Calculated properties

rev-vdW-DF2 predicts that SiCl$_{3}$OCH(CH$_{3}$)$_{2}$ adsorbed on Ti$_{5}$Si$_{3}$(0001) exposing both Si and Ti atoms (remark: this method missed its lab check on binding energies; the program warned about an electronic state; some starts fell apart, so it may be short-lived) has a harmonic free energy of adsorption at 10 Pa (200 °C) of -1.18 eV, a harmonic free energy of adsorption at 10 Pa (300 °C) of -0.90 eV and a harmonic free energy of adsorption at 10 Pa (400 °C) of -0.63 eV.